Calculated properties

formula & space group & system & theory & remark & result \\
\hline
Ba3SrZn2As2Sb2 & Pm & - & HLE17 & - & orientationally averaged effective hole mass (harmonic average) 0.258 m0 \\
KRbAg2O4 & Amm2 & - & PBEsol & - & v$_t$ (polycrystal) 1.812 km/s; Debye temperature from elastic wave velocities 222.3 K \\
Mn$_2$CuGe & P4/mmm & - & HSEsol & doubtful: it relaxed to a cell whose proportions differ from the given one's by over 8% & calculated bandgap energy 0.00 eV \\
BeGeN$_2$ & I$\bar{4}$2d & - & PBEsol & - & Debye temperature from elastic wave velocities 846.0 K \\
CsCaP & P4/nmm & biaxially strained by +1% in the (001) plane & BEEF-vdW & - & mean atomic volume 36.3 Å3/atom \\
InAl3P2Sb2 & Cm & - & r2SCAN & - & heat of formation -0.37 eV per atom \\
hcp Au & P63/mmc & +1% uniaxial strain along [11-20], other dimensions held & HSE12s & - & lowest zone-center optical phonon frequency (negative if imaginary) 47.12 cm⁻¹ \\
LiLaYC$_3$O$_9$F & P3m1 & - & vdW-DF2 & - & heat of formation -2.56 eV per atom \\